Calculated properties

Within DFT-r2SCAN, KLaYMnO₅ in Imm2 is found to have an average distance from La to its 7 nearest neighbors of 2.450 Å. Ca₄La₃YIr₄Zn₄ in C2 was studied in DFT-r2SCAN, where its average distance from La to its 7 nearest neighbors equals 3.093 Å and its average distance from Y to its 7 nearest neighbors equals 3.039 Å.